cubic Zn3MgSe4 in P-43m, Re on the Zn site (Re(Zn)), chemically ordered alloy
functional: HSE06
nearest-neighbor Re-Se distance (charge state +3): 2.35 Å
magnitude of the Re displacement from its lattice site for defect charge +3: 0.02 Å
nearest-neighbor Re-Se distance (charge state +2): 2.39 Å
magnitude of the Re displacement from its lattice site for defect charge +2: 0.02 Å
nearest-neighbor Re-Se distance (charge state +1): 2.42 Å
magnitude of the Re displacement from its lattice site for defect charge +1: 0.01 Å